Computed values

Hf₂Ni₂Sn (Cmmm, #65) was studied in r2SCAN meta-GGA, where its zz component of the Hf electric-field-gradient tensor in its principal axis system equals -11.5 ×10²¹ V/m², its electric field gradient asymmetry η at the hafnium nucleus equals 0.62, its modulus of the hafnium nuclear quadrupole coupling e²Qq/h equals 939 MHz, its highest Hf NQR frequency equals 193 MHz, its zz component of the Ni electric-field-gradient tensor in its principal axis system equals 7.17 ×10²¹ V/m² and its electric field gradient asymmetry η at the nickel nucleus equals 0.51. Within r2SCAN meta-GGA, Sc4Ni2RhZn (R-3m) is found to have a density of states at the Fermi energy of 0.59 per eV per atom. Sr₂CuAsN (P2₁/m, #11) was studied in r2SCAN meta-GGA, where its ε″ (interband, 3 eV) equals 5.3 and its ε″ (interband, 5 eV) equals 5.5. HgCr2Se4 (Fd-3m) was studied in r2SCAN meta-GGA, where its magnetization M equals 0.86 μB/atom. Experimentally, HgCr2Se4 (Fd-3m) has a saturation moment per atom of 0.771 μB (spinel, 4 K). Sr₆Sb₂AsP (P2₁/c, #14) was studied in r2SCAN+rVV10, where its zz component of the Sb electric-field-gradient tensor in its principal axis system equals -5.19 ×10²¹ V/m², its electric field gradient asymmetry η at the antimony nucleus equals 0.38, its modulus of the antimony nuclear quadrupole coupling e²Qq/h equals 68.2 MHz, its highest Sb NQR frequency equals 19.9 MHz, its zz component of the As electric-field-gradient tensor in its principal axis system equals 4.63 ×10²¹ V/m² and its electric field gradient asymmetry η at the arsenic nucleus equals 0.82. Within r2SCAN+rVV10, β-aluminum telluride is found to have a B0 of 18 GPa. Within r2SCAN meta-GGA, Ca₂Pt₂InGe₃ (Cm, #8) is found to have a small-sphere absorption in water over the 400–700 nm range of 17 μm²/μm³ and a small-sphere absorption in water over the 700–1350 nm range of 7.8 μm²/μm³. EuY(BO3)2 (R-3) was studied in r2SCAN meta-GGA, where its formation energy from the elements equals -3.15 eV atom⁻¹. Within r2SCAN meta-GGA, Y₄Ga₅Si₂ (P2/m, #10) is found to have an Y 4d electron count per atom (filled states) of 2.1, an Y 4d-band center vs. EF (occupied states) of -2.08 eV, a Ga 4s electron count per atom (filled states) of 1.1, a Ga 4s-band center vs. EF (occupied states) of -6.34 eV, a Ga 4p electron count per atom (filled states) of 2.2 and a Ga 4p-band center vs. EF (occupied states) of -2.65 eV. Ca₈Pd₂Pt (Cm, #8) was studied in r2SCAN meta-GGA, where its Pd 4d electron count per atom (filled states) equals 9.7, its Pd 4d-band center vs. EF (occupied states) equals -2.98 eV, its Pt 5d electron count per atom (filled states) equals 9.5 and its Pt 5d-band center vs. EF (occupied states) equals -3.15 eV. TiSi2O6 (Pbca) was studied in r2SCAN + SOC, where its spin-orbit-induced spin splitting in the valence band equals 0.00 meV, its valence-band spin-splitting coefficient α equals 0.00 eV Å, its spin splitting of the conduction band equals 0.00 meV and its conduction band spin splitting parameter αc equals 0.00 eV Å. Sc3Ni4Si4 (Immm) was studied in r2SCAN meta-GGA, where its density of states at the Fermi energy equals 0.43 per eV per atom. Y4ZnSe2 (C2/m) was studied in r2SCAN+rVV10, where its formation energy from the elements equals -1.21 eV atom⁻¹. Mn2Fe (Cm) was studied in r2SCAN meta-GGA, where its maximum integrated spin magnetization within an atomic sphere equals 3.41 μB. bromine nitrate (P2₁2₁2₁, #19) was studied in r2SCAN+rVV10, where its B/G ratio equals 2.63, its compressional wave velocity equals 2.71 km/s, its transverse wave speed cT equals 1.36 km/s, its average elastic wave velocity vm equals 1.53 km/s, its Debye temperature equals 184 K and its κ_min equals 0.49 W/mK. Within r2SCAN meta-GGA, HfPt₇Si₂ (I4/mmm, #139) is found to have a small-sphere absorption in water over the 400–700 nm range of 9.9 μm²/μm³ and a small-sphere absorption in water over the 700–1350 nm range of 4.8 μm²/μm³. Ba₆Si₂Sb (Immm, #71) was studied in r2SCAN meta-GGA, where its number of electrons outside the atoms per formula unit equals 0.23. Within r2SCAN meta-GGA, Ca₂Rh₄SbAs₃ (P4̄m2, #115) is found to have a density of states at the Fermi energy of 0.49 per eV per atom. Within r2SCAN meta-GGA, TiNbMo (I4mm, #107) is found to have an atomic volume of 16.7 Å³/atom. Within r2SCAN meta-GGA, Ba₂Au₃Al₄Si (P4̄m2, #115) is found to have a N(EF) with SOC of 0.52 per eV per atom. RhV₂Te₆ (C2/m, #12) was studied in r2SCAN+rVV10, where its zz component of the Rh electric-field-gradient tensor in its principal axis system equals -1.39 ×10²¹ V/m², its electric field gradient asymmetry η at the rhodium nucleus equals 0.54, its zz component of the V electric-field-gradient tensor in its principal axis system equals 2.85 ×10²¹ V/m², its electric field gradient asymmetry η at the vanadium nucleus equals 0.23, its modulus of the vanadium nuclear quadrupole coupling e²Qq/h equals 3.59 MHz and its highest V NQR frequency equals 0.764 MHz. Ba8RhPd2Ag (P2/m) was studied in r2SCAN meta-GGA, where its G equals 8.7 GPa, its Young's modulus E equals 22.6 GPa, its negative ratio of transverse to axial strain equals 0.30, its ρ_calc equals 4.64 g cm⁻³, its bulk modulus under hydrostatic loading equals 18.4 GPa and its Ranganathan–Ostoja-Starzewski anisotropy index equals 0.22. Within r2SCAN meta-GGA, Ca₃In (P6₃/mmc, #194) is found to have an atomic volume of 34.1 Å³/atom. Ba₂La₃Ti₃NbO₁₅ (P3c1, #158) was studied in r2SCAN meta-GGA, where its zz component of the Nb electric-field-gradient tensor in its principal axis system equals 8.24 ×10²¹ V/m², its electric field gradient asymmetry η at the niobium nucleus equals 0.00, its modulus of the niobium nuclear quadrupole coupling e²Qq/h equals 63.7 MHz and its highest Nb NQR frequency equals 10.6 MHz. K2PbNiO4 (C2) was studied in r2SCAN+U, where its volume magnetization μ0M equals 0.18 T. Within r2SCAN meta-GGA, CaAlF5 (Immm) is found to have an Al 3p electron count per atom (filled states) of 0.5, an occupied Al 3p band center relative to the valence band maximum of -3.16 eV, a F 2p electron count per atom (filled states) of 5.7 and an occupied F 2p band center relative to the valence band maximum of -1.73 eV. SrScSn (P4/nmm, #129) was studied in r2SCAN meta-GGA, where its G equals 28.6 GPa, its Young's modulus E equals 69.8 GPa, its negative ratio of transverse to axial strain equals 0.22, its ρ_calc equals 4.42 g cm⁻³, its bulk modulus under hydrostatic loading equals 41.6 GPa and its Ranganathan–Ostoja-Starzewski anisotropy index equals 0.06. Within r2SCAN meta-GGA, Sc₂FeRhGa₄ (Amm2, #38) is found to have a density of states at the Fermi energy of 0.40 per eV per atom. Within r2SCAN meta-GGA, Sc2VRu5Si2 (P4/mbm) is found to have an ε″ (interband, 0.5 eV) of 16, an ε″ (interband, 0.75 eV) of 9.3, an ε″ (interband, 1 eV) of 14, an ε″ (interband, 1.25 eV) of 23, an ε″ (interband, 1.5 eV) of 31 and an ε″ (interband, 2 eV) of 29. Within r2SCAN+rVV10, C₁₀H₂₂O₄SeSn₂ (P1̄, #2) is found to have a C 2p electron count per atom (filled states) of 3.1, an occupied C 2p band center relative to the valence band maximum of -4.30 eV, an O 2p electron count per atom (filled states) of 4.7, an occupied O 2p band center relative to the valence band maximum of -3.80 eV, a Se 4p electron count per atom (filled states) of 3.9 and an occupied Se 4p band center relative to the valence band maximum of -1.78 eV. Zn₄SiS₆ (Cc, #9) was studied in r2SCAN meta-GGA, where its zz component of the Si electric-field-gradient tensor in its principal axis system equals 0.61 ×10²¹ V/m² and its electric field gradient asymmetry η at the silicon nucleus equals 0.06. RbK2RhH6 (Fm-3m) was studied in r2SCAN meta-GGA, where its atomic volume equals 15.4 Å³/atom.